Simulation summary

With PET-OMAD-S (machine-learned potential), we obtain for C1 V1 (space group P63/mmc) a frequency of the lowest Γ-point optical mode (negative values denote imaginary frequencies) of 284.9 cm⁻¹.

Calculations on CaCu2PbSe4 (space group I-4) with MACE-MPA-0 (machine-learned potential) yield an incompressibility of 42 GPa.

With PBE, we obtain for Cu1 Ru1 Zn4 (space group P6/mmm) an atomic volume of 13.8 A^3/atom.

With r2SCAN, we obtain for F3 In1 (space group Pm-3m) a length of lattice vector a of 4.144 angstrom, a D_calc of 4.008 g/cc, an average nearest-neighbor distance ⟨d_NN⟩ of 2.072 angstrom, a shortest In–neighbor distance in the first coordination shell of 2.072 angstrom and a longest In–neighbour distance in the first coordination sphere of 2.072 angstrom. Measurements on F3 In1 (hexagonal, R-3c) find a density of 4.39 g/cm³ (298 K).

With PBE, we obtain for Cu1 In1 Se2 (space group Pmn21) (+2% equibiaxial strain in (010), other strain components zero) an E_strain of 6.849 meV per atom and a mean in-plane stress (negative in compression) of 2.136 GPa.

With PBEsol, we obtain for In1 N2 Sc1 (space group P4/mmm) (+3% [001] uniaxial strain) (remark: without LO-TO splitting) a highest Γ-point phonon frequency of 459 cm⁻¹.

With PBE, we obtain for NbWO5 (space group I4mm) an atomic volume of 18.6 A^3/atom.

With LDA, we obtain for SbMnSe3 (space group C2/m) (remark: doubtful: it includes the strain energy of another functional's geometry) an E_form of -0.18 eV per atom.

With PBE, we obtain for O4 Si1 Zr1 (space group Imm2) (at the lattice parameters of GeSiO4) a theoretical E_gap of 4.48 eV. In experiments on unstrained O4 Si1 Zr1 (body-centred tetragonal, I41/amd), the band gap is 6.5 eV (approximate experimental value).

Calculations on Co2 Ir1 Pt1 (space group C2/m) (+1% isotropic strain within the (001) plane) with PBEsol yield a length of lattice vector a of 8.630 angstrom, a b-axis lattice constant of 2.672 angstrom, a unit-cell parameter c of 4.575 angstrom, a D_calc of 16.19 g/cc, an average nearest-neighbor distance ⟨d_NN⟩ of 2.580 angstrom and a shortest Pt–neighbor distance in the first coordination shell of 2.642 angstrom.

Calculations on a nanosheet of Nb1 Re1 S4 (biaxial in-plane strain ε = +2.4%) with HSE06@PBE yield a theoretical E_gap of 1.41 eV.

With PBEsol, we obtain for C1 N1 Nb2 W2 (space group P4mm) a ρλ figure of merit for c-axis transport of 20.60 10⁻¹⁶ Ω m².

Calculations on Mn1 V3 Zr2 (space group R-3m) with PBE yield an electronic density of states near the Fermi level (within about 0.2 eV) of 1.171 states/eV per atom.

Calculations on Br6 Cs2 Pb1 Sn1 (space group P4/mmm) with PBE yield a theoretical direct band gap of 1.096 eV.

Calculations on LiSbSe2 (space group Cmme) with PBE yield an E_form of -0.62 eV per atom.

With PBE, we obtain for a nanosheet of Al1 N2 P1 a theoretical E_gap of 1.59 eV.

With r2SCAN, we obtain for Br1 Sb1 Sn2 (space group P-6m2) (at the lattice parameters of Sn2SbCl) (remark: doubtful: differences from other cells or methods may come from unequal k-meshes, smearings or other settings) an incompressibility of 46 GPa.

With PET-OMat-S (machine-learned potential), we obtain for Ga2 In1 N2 Sb1 (space group Imm2) (remark: without LO-TO splitting) a highest Γ-point phonon frequency of 600 cm⁻¹.

With PBEsol, we obtain for Be1 Ge1 P4 Sn1 Zn1 (space group I-4) (+1.5% [001]/[110] shear strain) an average nearest-neighbor distance ⟨d_NN⟩ of 2.249 angstrom, a shortest Be–neighbor distance in the first coordination shell of 2.155 angstrom and a longest Be–neighbour distance in the first coordination sphere of 2.174 angstrom.

Calculations on In3Al3P4As2 (space group Cm) (-0.8% biaxial strain in the (010) plane) with HSE06@PBE yield a theoretical E_gap of 2.21 eV.

Calculations on O2 S1 Sc2 (space group P63/mmc) (+1.5% [1-100] uniaxial strain) with HSEsol yield a theoretical direct band gap of 3.656 eV.

With PBEsol, we obtain for Ga1 In1 Se3 (space group R32) a D_calc of 5.989 g/cc, an average nearest-neighbor distance ⟨d_NN⟩ of 2.613 angstrom, a length of lattice vector a of 6.710 angstrom, a unit-cell parameter c of 17.98 angstrom and an avg. NN distance at the Se site (4 neighbors) of 2.682 angstrom.

With PBE+U, we obtain for Co1 K1 Mo2 O8 (space group C2/m) a net spin moment of 0.33 μ_B/atom.

With MACE-MPA-0 (machine-learned potential), we obtain for Si1 Th1 (space group P63/mmc) (wurtzite starting geometry) a total-energy difference E − E_Pnma of 524.8 meV per atom.